First-principles data

compound	symmetry	case	method	remark	surface energy σ [J/m2]
rhombohedral Rb₄PtAs₂	#166	(112̄0) surface, 11.6 Å thick layer	HSE06	doubtful: it includes the strain energy of another functional's geometry	0.23
Sc2RuCo	P4/mmm	(110) surface, 4.4 Å film	PBEsol	-	1.89
monoclinic SbGaS₂Te	#9	(010) surface, 18.6 Å thick layer	HSE06	doubtful: it includes the strain energy of another functional's geometry	0.04
tetragonal Nb₅Se₄	#87	(110) surface, 20.9 Å thick layer	r2SCAN+SOC	doubtful: it includes the strain energy of another functional's geometry	0.62
orthorhombic Nb₃V₅	#65	(100) surface, 7.8 Å thick layer	optPBE-vdW	doubtful: it includes the strain energy of another functional's geometry	2.41
tetragonal Ti₂MoAl	#123	(110) surface, 9.1 Å thick layer	r²SCAN	-	2.26
Mg3AuAg2	P4/mmm	(101) surface, 9.3 Å film	LDA	doubtful: it includes the strain energy of another functional's geometry	1.48
trigonal Fe₂Rh₃Cu	#164	(101̄0) surface, 3.6 Å thick layer	HSE06	doubtful: it includes the strain energy of another functional's geometry	2.24
tetragonal AlB₂N₂P	#119	(100) surface, 4.5 Å thick layer	PBEsol	-	1.81
tetragonal Fe₅AlSi₄	#123	(110) surface, 7.8 Å thick layer	MACE-MPA-0 (machine-learned potential)	-	1.77
LaScC	Pmmn	(010) surface, 9.2 Å film	PBEsol	-	0.93
CoPdNi5	R3m	(11-20) surface, 3.8 Å film	vdW-DF-C09	doubtful: it includes the strain energy of another functional's geometry	2.87